crystal & space group & system & theory & remark & result \\
\hline
cubic Y2O3 & Ia-3 & Si on Y's site next to a vacancy of Y, charge -2, on the Y site with 6 O at 2.25 to 2.33 Å, atom: Si with 4 O at 1.64 to 1.69 Å, part of the defect & r2SCAN & - & ground-state Bader charge of Si 3.16 e \\
hydroxylated anatase TiO2(001) surface (4.7 terminal OH/nm²) & - & Si atom (in Cl5Si2; bonded to 2 Cl and Si, and to O of the surface) of the adsorbed product of the step O-H* + Si2Cl6 → O-Si(SiCl3)Cl2* + HCl (SiCl3 = trichlorosilyl), adsorbate coverage of 0.78 per nm² & r2SCAN on r2SCAN+rVV10 geometries & the real surface's full reconstruction is left out; the product may have lower forms & ground-state Bader charge of Si 2.34 e; Bader charge of Si with the core hole (hole charge included) 1.69 e; Bader electrons gained by the adsorbate upon core-hole creation (overestimates the charge transfer) 0.25 \\
bare 4H-SiC(11-20) & - & surface Si atom (bonded to 3 C, and to Cl of the adsorbate; 0.1 Å below the adsorbate-free surface's top heavy atom) beside intact adsorbed SiMe3Cl, adsorbate coverage of 0.93 per nm² & r2SCAN on r2SCAN+rVV10 geometries & at best metastable, as a reacted form is lower & ground-state Bader charge of Si 2.72 e; Bader charge of Si with the core hole (hole charge included) 1.87 e \\
β-gallium sesquioxide & C2/m, No. 12 & Zn-Si pair (Zn(Ga)–Si(Ga)), charge 0, on the Ga site with 4 O at 1.84 to 1.87 Å, atom: Si with 4 O at 1.62 to 1.67 Å, part of the defect & r2SCAN & - & ground-state Bader charge of Si 3.20 e \\
clean Si0.5Ge0.5(100)-p(2×2) with buckled dimers & - & surface Si atom (bonded to 3 Ge, and to N of the adsorbate; 0.3 Å below the adsorbate-free surface's top heavy atom) beside intact adsorbed SiMe3(NHSiMe3), adsorbate coverage of 0.82 per nm² & r2SCAN on r2SCAN+rVV10 geometries & one random arrangement of the alloy & ground-state Bader charge of Si 0.60 e; Bader charge of Si with the core hole (hole charge included) -0.02 e \\
NbAl3 & I4/mmm & Si migration by the vacancy mechanism, on Al's site, paired with a vacancy of Al & r2SCAN & - & Bader charge of Si in the lowest-energy configuration -1.51 e; Si magnetic moment in the lowest-energy configuration 0 μ_B; relaxation volume Ω_rel of the lowest-energy state -6.5 Å³; shortest Si-Al distance in the lowest-energy state 2.65 angstrom; shortest Si-Nb distance in the lowest-energy state 2.80 angstrom \\
pristine Ta(110) & - & Si atom (in F3Si; bonded to 3 F, and to Ta of the surface) of reacted SiF4 (split into F3Si (on Ta) and F (on Ta)), adsorbate coverage of 0.81 per nm² & r2SCAN on r2SCAN+rVV10 geometries & other products may be lower & ground-state Bader charge of Si 1.68 e; Bader charge of Si with the core hole (hole charge included) 1.51 e; Bader electrons gained by the adsorbate upon core-hole creation (overestimates the charge transfer) 0.96 \\
α-cristobalite SiO2(101) with 4.9 single silanols per nm² & - & Si atom (in C2H7O3Si; bonded to O and 2 C, and to O of the surface) of the adsorbed product of the step O-SiHMe2* + O3 → O-SiMe2(OOOH)* (earlier: SiH2Me2 binds at O-H and loses H as H2), coverage 0.61 per nm² & r2SCAN on r2SCAN+rVV10 geometries & the product may have lower forms & ground-state Bader charge of Si 2.99 e; Bader charge of Si with the core hole (hole charge included) 2.53 e; Bader electrons gained by the adsorbate upon core-hole creation (overestimates the charge transfer) 0.20 \\
TiN(111), with a full layer of NH in the places of the next N & - & Si atom (in C4H12NSi; bonded to 2 H and N, and to N of the surface) of the adsorbed product of the step N-H* + SiH2(NEt2)2 → N-SiH2(NEt2)* + HNEt2, coverage 1.08 per nm² & r2SCAN on r2SCAN+rVV10 geometries & an idealized termination; the product may have lower forms; the hole is probably overscreened in this small cell & Bader charge of Si with the core hole (hole charge included) 2.39 e; Bader electrons gained by the adsorbate upon core-hole creation (overestimates the charge transfer) 0.59 \\
bare Cu(111) & - & Si atom (in C3H9Si; bonded to 3 C, and to 3 Cu of the surface) of the adsorbed product of the step SiHMe3 → SiMe3* + H*, coverage 1.14 per nm² & r2SCAN on r2SCAN+rVV10 geometries & the product may have lower forms & ground-state Bader charge of Si 2.03 e; Bader charge of Si with the core hole (hole charge included) 1.11 e; Bader electrons gained by the adsorbate upon core-hole creation (overestimates the charge transfer) 0.84 \\
bare β-Si3N4 (0001) surface & - & surface Si atom (bonded to 3 N, and to N of the adsorbate; 0.4 Å below the adsorbate-free surface's top heavy atom) beside intact adsorbed N2, adsorbate coverage of 0.67 per nm² & r2SCAN on r2SCAN+rVV10 geometries & the surface is metastable, as it has a lower form & ground-state Bader charge of Si 3.03 e; Bader charge of Si with the core hole (hole charge included) 2.92 e \\
Si(100)-(2×1), with one OH and one H on each dimer, and every OH on the same side of the row & - & Si atom (in F2Si; bonded to 2 F, and to O and Si of the surface) of reacted SiF2 (turned into F2HOSi (with OH from the slab, on Si)), coverage 0.85 per nm² & r2SCAN on r2SCAN+rVV10 geometries & the surface is metastable, as it has a lower form; other products may be lower & ground-state Bader charge of Si 2.29 e; Bader charge of Si with the core hole (hole charge included) 2.13 e; Bader electrons gained by the adsorbate upon core-hole creation (overestimates the charge transfer) 0.93 \\
ZrO2(-111) (monoclinic, clean surface) & - & Si atom (in C3H9Si; bonded to 3 C, and to O of the surface) of reacted SiMe3(OMe) (split into C3H9Si (on O) and CH3O (on Zr)), adsorbate coverage of 0.75 per nm² & r2SCAN on r2SCAN+rVV10 geometries & other products may be lower & ground-state Bader charge of Si 2.90 e; Bader charge of Si with the core hole (hole charge included) 2.25 e; Bader electrons gained by the adsorbate upon core-hole creation (overestimates the charge transfer) 0.25 \\
zinc-blende GaAs & F-43m & Si on As's site next to Sn on Ga's site, charge 0, atom: Si with 3 Ga at 2.38 Å and 1 Sn at 2.53 Å, part of the defect & r2SCAN & - & ground-state Bader charge of Si -0.12 e \\
H-covered Ru(0001) (θ = 1 ML, fcc sites) & - & Si atom (in a molecule with no bond to the surface; bonded to N and 3 C) of intact adsorbed SiMe3(NMe2), adsorbate coverage of 0.99 per nm² & r2SCAN on r2SCAN+rVV10 geometries & - & ground-state Bader charge of Si 2.86 e \\
baddeleyite-type hafnium(IV) oxide & - & Si-Nb pair (Si(Hf)–Nb(Hf)), charge +1, atom: Si with 4 O at 1.64 to 1.72 Å, part of the defect & r2SCAN & - & ground-state Bader charge of Si 3.16 e \\
interstitial Si in amorphous Ru50Ti50 & - & inserted into the largest voids, then relaxed, average over sites & r2SCAN & a learned potential made the glass & atoms-in-molecules (AIM) charge on Si in its relaxed site -0.46 e; Bader volume of Si at its equilibrium site 15.2 Å³; magnetic moment on Si at its relaxed site 0 μ_B; separation of the silicon atom from its closest neighbor in the relaxed state 2.40 angstrom \\
bare Rh(111) & - & Si atom (in a molecule with no bond to the surface; bonded to 3 H and N) of intact adsorbed SiH3(NiPr2), coverage 1.01 per nm² & r2SCAN on r2SCAN+rVV10 geometries & at best metastable, as a reacted form is lower & ground-state Bader charge of Si 2.73 e \\